Calculated properties

Calculations on RaCl2·2H2O (P2_1/c) with r2SCAN yield a formation energy per atom of -1.7 eV atom⁻¹. Experiment gives RaCl2(H2O)2 (phase not stated) a formation enthalpy of -1464 kJ/mol (298 K).
Calculations on MnCo3Ge2 (P-3m1) with r2SCAN yield a spontaneous magnetization of 1.02 T and a spin polarization P at the Fermi energy of 58 %.
Calculations on CaLa2N (R3m) with r2SCAN+rVV10 yield a spontaneous magnetization of 0.089 T and a spin polarization P at the Fermi energy of -6 %.
Calculations on W2Rh4Pt3 (C2/m) with r2SCAN yield an average atomic basin volume of tungsten from Bader analysis of 12.7 Å^3, an average atomic basin volume of rhodium from Bader analysis of 14.4 Å^3 and an average atomic basin volume of platinum from Bader analysis of 16.4 Å^3.
Calculations on Mn21Ga2C6 (C2) with r2SCAN yield a C 2p electron count per atom (filled states) of 3.6 and a DOS-weighted average of E − E_F over occupied C 2p states of -4.92 eV.
Calculations on FePdSb4 (P2/m) with r2SCAN yield an EFG V_zz (Fe) of -7.75 ×10²¹ V/m², an EFG asymmetry (Fe) of 0.79, an EFG V_zz (Pd) of -3.92 ×10²¹ V/m², an EFG asymmetry (Pd) of 0.96, a magnitude of the Pd quadrupole coupling constant of 62.6 MHz and a highest NQR transition frequency for Pd of 16.7 MHz.
With r2SCAN, we obtain for EuMo6Se8 (R-3) a highest spin moment in any atom-centred sphere of 6.74 Bohr magnetons.
With r2SCAN+rVV10, we obtain for NiMnSe2 (P4/mmm) a net spin moment of 0.0 μ_B/atom.
Calculations on BiRu2O6 (P-31m) with r2SCAN yield an EFG V_zz (Bi) of -12.8 ×10²¹ V/m², an EFG asymmetry (Bi) of 0.00, a magnitude of the Bi quadrupole coupling constant of 130 MHz, a highest NQR transition frequency for Bi of 21.7 MHz, an EFG V_zz (Ru) of 2.89 ×10²¹ V/m² and an EFG asymmetry (Ru) of 0.00.
Calculations on Ti8MnSn2 (Immm) with r2SCAN yield a ρλ along the worst axis of 44.3 ×10⁻¹⁶ Ω m².
With r2SCAN, we obtain for MgAu6Zn8 (R-3) a ⟨ε_2^inter⟩ (800–2500 nm) of 24.
Calculations on Hf2V3Ni (R-3m) with r2SCAN yield an average atomic basin volume of hafnium from Bader analysis of 15.5 Å^3, an average atomic basin volume of vanadium from Bader analysis of 14.7 Å^3 and an average atomic basin volume of nickel from Bader analysis of 17.9 Å^3.
With r2SCAN, we obtain for YSn3 (Cmcm) an average Bader charge of Y of 1.55 e and an average Bader charge of Sn of -0.52 e.
With r2SCAN, we obtain for PdV2O6 (C2/c) an EFG V_zz (V) of 2.63 ×10²¹ V/m², an EFG asymmetry (V) of 0.27, a magnitude of the V quadrupole coupling constant of 3.31 MHz and a highest NQR transition frequency for V of 0.704 MHz.
Calculations on K2RuO2F4 (C2/m) with r2SCAN yield an electron effective mass of 12.00 m₀.
With r2SCAN, we obtain for Mn4BiSb3 (Pmm2) a magnitude of the Mn spin magnetic moment with spin-orbit coupling of 3.95 Bohr magnetons, a magnitude of the Bi spin magnetic moment with spin-orbit coupling of 0.16 Bohr magnetons, a magnitude of the Sb spin magnetic moment with spin-orbit coupling of 0.17 Bohr magnetons and a spin contribution to the total magnetic moment with SOC of 15.19 μB per formula unit.
With r2SCAN, we obtain for Ti2WRh9 (P4/mmm) a formation energy per atom of -0.6 eV atom⁻¹.
Calculations on MgRh3Al2 (P-3m1) with r2SCAN yield an atomic volume of 14 Å³/atom.
Calculations on PuAu2Zn3 (P6/mmm) with r2SCAN yield a plasma frequency of 4.84 eV, a Fermi velocity v_F (rms) of 3.69 ×10⁵ m/s, a λ × ρ_0 of 12.8 ×10⁻¹⁶ Ω m², a lowest plasma frequency ω_p of 4.26 eV, an ω_p,max of 5.83 eV and a figure of merit ρλ along the optimal transport axis of 9.60 ×10⁻¹⁶ Ω m².
With r2SCAN+rVV10, we obtain for NdScSb (I4/mmm) a Sb 5p electron count per atom (filled states) of 3.8 and a DOS-weighted average of E − E_F over occupied Sb 5p states of -3.08 eV.
With r2SCAN, we obtain for ordered SrIn3.5Ga0.5 (P-4m2) a strontium 4d density of states at the Fermi energy per eV per strontium atom of 0.16, an indium 5s density of states at the Fermi energy per eV per indium atom of 0.042, an indium 5p density of states at the Fermi energy per eV per indium atom of 0.18, a gallium 4s density of states at the Fermi energy per eV per gallium atom of 0.064 and a gallium 4p density of states at the Fermi energy per eV per gallium atom of 0.17.
With r2SCAN, we obtain for Sc5Al2 (R-3m) an atomic volume of 22 Å³/atom.
With r2SCAN, we obtain for Hf4AgAuN2 (Amm2) a ρλ along the worst axis of 42.7 ×10⁻¹⁶ Ω m².
With r2SCAN, we obtain for BaRuF6 (P-1) a magnitude of the Ru quadrupole coupling constant of 259 MHz and a highest NQR transition frequency for Ru of 76.7 MHz.